Calculated properties

Task: estimate the optB88-vdW//rev-vdW-DF2 result for Co(0001) with adsorbed CC(C)NH2 (remark: the same calculation in rev-vdW-DF2 missed its lab check).
Answer: formation energy taking CH4(g), NH3(g) and H2(g) as reference states 4.33 eV

Task: estimate the DFT-r2SCAN result for amorphous indium gallium zinc oxide (In:Ga:Zn = 1:2:1 in atomic ratio) with interstitial oxygen (at a site where it rests at charge 0 as a peroxide ion, with O bonded to Ga at 1.93 Å, Zn at 2.11 Å, and O bonded to Ga at 1.93 Å, In at 2.23 Å, Fermi level at the conduction band minimum, against ½O2) (remark: a learned potential made the glass; not checked against measurements, and a related check on crystals missed; one site in one model).
Answer: formation energy at charge 0 0.99 eV and formation energy at charge -2 -0.87 eV

Q: What does DD-PBE0 give for O interstitial defect in amorphous InGaZnO4 (at a site where it rests at charge 0 as a peroxide ion, with O bonded to Ga at 1.95 Å, In at 2.29 Å, and O bonded to Ga at 1.90 Å, Zn at 1.97 Å, Fermi level at the conduction band minimum, against ½O2) (remark: a learned potential made the glass; not checked against measurements, and a related check on crystals missed; a single hole may be bound too weakly; one site in one model)?
A: The formation energy at charge -1 is 0.29 eV.

Task: estimate the optB88-vdW//rev-vdW-DF2 result for SiH2I adsorbed on Si-terminated TaSi2(10-12) (remark: the same calculation in rev-vdW-DF2 missed its lab check).
Answer: formation energy taking SiH4(g), HI(g) and H2(g) as reference states -1.74 eV